r2SCAN predicts that Sr4Pd3P in Pmm2 has a distance between the nearest palladium and phosphorus atoms of 2.46 angstrom, a shortest Pd–Pd distance of 2.77 angstrom, a distance between the nearest strontium and palladium atoms of 2.99 angstrom and a distance between the nearest strontium and phosphorus atoms of 3.06 angstrom. r2SCAN predicts that PtAuZn in Amm2 has a distance between the nearest platinum and zinc atoms of 2.68 angstrom, a distance between the nearest platinum and gold atoms of 2.75 angstrom and a distance between the nearest gold and zinc atoms of 2.76 angstrom. r2SCAN gives NbVPd6 in P4/mmm a distance between the nearest niobium and palladium atoms of 2.75 angstrom, a shortest Pd–Pd distance of 2.76 angstrom and a distance between the nearest vanadium and palladium atoms of 2.78 angstrom. r2SCAN predicts that FeCoAl2 in P4/mmm has a distance between the nearest cobalt and aluminum atoms of 2.45 angstrom and a distance between the nearest iron and aluminum atoms of 2.56 angstrom. r²SCAN+U predicts that Ag2CuP2O7 in C2/c has a distance between the nearest phosphorus and oxygen atoms of 1.50 angstrom, a distance between the nearest copper and oxygen atoms of 1.93 angstrom and a distance between the nearest silver and oxygen atoms of 2.30 angstrom. r2SCAN gives VFe4Co in P4/mmm a distance between the nearest iron and cobalt atoms of 2.46 angstrom, a shortest Fe–Fe distance of 2.50 angstrom and a distance between the nearest vanadium and iron atoms of 2.50 angstrom. r²SCAN+rVV10 predicts that Cs4AgAuBr2 in I4/mmm has a distance between the nearest cesium and gold atoms of 3.54 angstrom, a distance between the nearest cesium and silver atoms of 3.62 angstrom and a distance between the nearest cesium and bromine atoms of 3.62 angstrom. r2SCAN gives La4PtSi3 in Pmm2 a shortest Si–Si distance of 2.52 angstrom, a distance between the nearest platinum and silicon atoms of 2.62 angstrom, a distance between the nearest lanthanum and platinum atoms of 3.09 angstrom and a distance between the nearest lanthanum and silicon atoms of 3.14 angstrom.